With PBEsol, we obtain for zinc-blende BeSe (F-43m) (-3.6% uniaxial strain along [111]) a strain energy of 11.60 meV per atom and a uniaxial stress (tension positive) of -5.931 GPa.
Calculations on tetragonal Al2YLaO6 (P4/mmm) (at 4.5 GPa) with r²SCAN yield a V/N of 10.2 Å³/atom.
With r²SCAN, we obtain for rhombohedral VCrO3 (R3c) (+1% biaxial strain in the (0001) plane) a magnetization M of 0.20 μ_B/atom.
With rev-vdW-DF2, we obtain for a sheet of SnGeS2 (+0.75% uniaxial strain in its plane, at right angles to a shortest lattice vector) a valence band maximum below the vacuum level of 5.03 eV.
Calculations on tetragonal ordered In0.5Sc0.5N (P-4m2) with PBEsol yield a calculated minimum direct band gap of 1.938 eV.
Calculations on a sheet of SnAsSe3 with PBEsol yield a conduction band minimum below the vacuum level of 4.49 eV.
Calculations on TiSiC2 (P3m1) (+0.8% biaxial strain in the (11-20) plane) with MACE-MPA-0 (machine-learned potential) yield a strain energy of 1.079 meV per atom and a mean in-plane normal stress in the tension-positive convention of 1.895 GPa.
Calculations on tetragonal SnHfTe4 (I-4) (-2.4% biaxial strain in the (001) plane) with PBE (remark: doubtful: the gap is so narrow that the bands may be inverted) yield a CBM effective mass of 0.55 m_e.
With PBE+D3(BJ), we obtain for monoclinic ordered Mg0.25Zn0.75Se (Cm) (remark: doubtful: it includes the strain energy of another functional's geometry) an E_f of -0.78 eV per atom.
With WC, we obtain for Ga3P2As (P3m1) (remark: without LO-TO splitting) a top zone-centre optical mode of 372 cm-1.
With PBEsol, we obtain for Ti2Cd (I4/mmm) (at 1.5 GPa) a lattice parameter along the a axis of 2.802 Å, a c lattice constant of 13.21 Å, a calculated density of 6.666 g cm⁻³, a ⟨d_NN⟩ of 2.790 Å and a mean distance d_avg of the 12 nearest atoms from the Cd site of 2.970 Å. Experiment gives Ti2Cd (C11b, I4/mmm) at ambient pressure a = 2.865 Å.
With r²SCAN, we obtain for HfTiN (Cmmm) a maximum distance from N to its first-shell neighbors of 2.215 Å.
With LDA, we obtain for Al4P3As (Amm2) (-3.6% biaxial strain in the (001) plane) a maximum distance from As to its first-shell neighbors of 2.392 Å and a (001) out-of-plane strain of 3.575 %.
With r²SCAN, we obtain for hexagonal In3Y2Mg3 (P-6m2) a calculated E_gap of 0.00 eV.
With HSE06, we obtain for rhombohedral Ni3SO6 (R3) (-0.75% biaxial strain in the (0001) plane) (remark: not the ground state; doubtful: the step to a band edge, which was taken from another method's bands, may not hold here) a calculated E_gap of 2.86 eV.
Calculations on monoclinic ordered Cd0.75Zn0.25S (Pm) with r²SCAN yield a CBM effective mass of 0.17 m_e.
With PBEsol, we obtain for cubic AgLaO3 (Pm-3m) (at 10 GPa) a V/N of 12.4 Å³/atom.
With SevenNet-0 (machine-learned potential), we obtain for orthorhombic cupric oxide (CuO) (Cmce) (remark: doubtful: it includes the strain energy of another functional's geometry) a total energy with respect to the P4/nmm structure of -49.62 meV per atom.
With r²SCAN, we obtain for willemite-II silicon nitride an average high-frequency dielectric constant of 4.379. As measured, Si3N4 (amorphous) has an electronic permittivity of 4.2.
With LAK, we obtain for trigonal MoNbCN (P3m1) (+1% uniaxial strain along [0001]) a near-Fermi-level density of states (DOS, window half-width ≈ 0.2 eV) of 0.275 states/eV per atom and an average v_F of 3.692 10⁵ m/s.
Calculations on Sc2InGaN4 (Pmm2) (-0.5% biaxial strain in the (001) plane) with PBE yield a strain energy of 0.807 meV per atom and a mean in-plane normal stress in the tension-positive convention of -2.063 GPa.
Calculations on a 2D form of Sn3S4Se2 with HSE06@PBE yield a conduction band minimum below the vacuum level of 4.93 eV.
With PBE, we obtain for delta-Ni3Sb (+1% uniaxial strain along [001]) a near-Fermi-level density of states (DOS, window half-width ≈ 0.2 eV) of 0.772 states/eV per atom, a strain energy of 0.509 meV per atom and a uniaxial stress (tension positive) of 1.329 GPa.
Calculations on monoclinic TaNb2TiC4 (P2/m) (+3.6% uniaxial strain along [010], other dimensions held) with r²SCAN yield a lowest q = 0 optical phonon frequency ν_opt (minus sign if imaginary) of 102.2 cm-1.